| Formula | Case | Theory | Remark | Result |
|---|---|---|---|---|
| layered hexagonal (held flat) AlN with Mg on 12.5% of the cation sites and Zr on 12.5% of the cation sites, with the dopants filling adjacent basal planes in turn | stress-free, Al36Mg6Zr6N48 cell | r²SCAN | not checked against measurements | a-axis lattice parameter 3.420 angstrom; c 4.216 angstrom |
| GaN with dual cation substitution by Ca (8.33%) and Sn (8.33%) in the layered-hexagonal (h-BN-type) phase, layers held planar | stress-free, one quasi-random Ga40Ca4Sn4N48 cell | GGA-PBEsol | not checked against measurements | a-axis lattice parameter 3.404 angstrom; c 4.687 angstrom |
| P-doped rutile TiO₂ (4 P on Ti sites and 1 Ti vacancy per 12 formula units) | lowest arrangement found, stress-free, space group C2, the ideal rutile cell's axes a ≤ b | GGA-PBEsol | not checked against measurements; the rutile cell is partly reconstructed | cell length a 4.549 angstrom; b-axis lattice constant 4.555 angstrom; lattice constant c 3.377 angstrom; formula-unit volume 33.96 Å^3; largest absolute difference between a cell angle and 90° 13.9 degrees |
| rock salt Al0.67Sc0.33N with C on 4.17% of the anion sites and O on 4.17% of the anion sites | stress-free, one quasi-random Al32Sc16C2N44O2 cell | GGA-PBEsol | not checked against measurements | a-axis lattice parameter 4.221 angstrom |
| AlN with dual cation substitution by Be (25%) and Ge (25%) in the layered-hexagonal (h-BN-type) phase, layers held planar | stress-free, one quasi-random Al24Be12Ge12N48 cell | LDA | not checked against measurements | a-axis lattice parameter 3.162 angstrom; c 4.340 angstrom |
| RP-phase Sr₅Ti₄O₁₃ with 2 Sn_Ti per 2 f.u. | lowest arrangement found, stress-free, space group Cc, the ideal Ruddlesden-Popper cell's axes a ≤ b | LDA | not checked against measurements | cell length a 3.877 angstrom; b-axis lattice constant 3.877 angstrom; lattice constant c 35.892 angstrom; formula-unit volume 269.80 Å^3; mean octahedron–anion–octahedron bond angle 170.3 degrees; largest absolute difference between a cell angle and 90° 0.1 degrees |
| layered hexagonal (held flat) GaN with Cr on 4.17% of the cation sites | stress-free, one quasi-random Ga46Cr2N48 cell | r²SCAN | not checked against measurements | a-axis lattice parameter 3.312 angstrom; c 4.711 angstrom |
| AlN with dual cation substitution by Ca (8.33%) and Zr (8.33%) in the layered-hexagonal (h-BN-type) phase, layers held planar | clamped to the wurtzite phase's (0001) plane at -2% biaxial strain, one quasi-random Al40Ca4Zr4N48 cell | r²SCAN | not checked against measurements | a-axis lattice parameter 3.146 angstrom; c 4.778 angstrom |
| h-BN-like ZnO with 25% Be substitution on the cation sublattice, layers constrained to be planar | clamped to the wurtzite phase's (0001) plane at -2% biaxial strain, one quasi-random Zn36Be12O48 cell | GGA-PBEsol | not checked against measurements | a-axis lattice parameter 3.030 angstrom; c 5.538 angstrom |
| Na+Al co-substituted ZnO in the zinc blende structure (cation site fractions: Na 4.17%, Al 4.17%) | stress-free, one quasi-random Zn44Na2Al2O48 cell | r²SCAN+rVV10 | not checked against measurements | a-axis lattice parameter 4.544 angstrom |
| layered hexagonal (held flat) AlN with Ga on 12.5% of the cation sites and La on 12.5% of the cation sites | stress-free, one quasi-random Al36Ga6La6N48 cell | GGA-PBEsol | not checked against measurements | a-axis lattice parameter 3.416 angstrom; c 4.458 angstrom |
| rutile-structured TiO₂ with Pb-for-Ti and F-for-O substitutions (1 and 2, respectively, per 16-f.u. supercell) | lowest arrangement found, stress-free, space group C2, the ideal rutile cell's axes a ≤ b | r²SCAN+rVV10 | not checked against measurements; the rutile cell can't hold a distortion that may lower it | cell length a 4.645 angstrom; b-axis lattice constant 4.645 angstrom; lattice constant c 3.011 angstrom; formula-unit volume 32.47 Å^3; largest absolute difference between a cell angle and 90° 1.7 degrees |